Simulation summary

compound  functional  interface energy [J/m²]
RuSb/SiGe(110) stack  r2SCAN meta-GGA  -0.07
K/AlGaN$_{2}$(0001) stack  r2SCAN meta-GGA  1.67